Calculations on the Ag_Zn–Liᵢ pair in zinc(II) oxide (ZnO) (charge +1, spin 1/2, about Cs symmetry, nucleus: Ag with 4 O at 2.03 to 2.38 Å and 1 Li at 2.60 Å, part of the defect and with the most spin) with DD-PBE0 on HSE06 geometries (remark: transition-metal guests' couplings missed their lab check; the orbital term is left out, and may be large) yield an isotropic hyperfine coupling constant of ¹⁰⁷Ag of -66.2 MHz and a (A∥ − A_iso)/2 for ¹⁰⁷Ag of -27.7 MHz.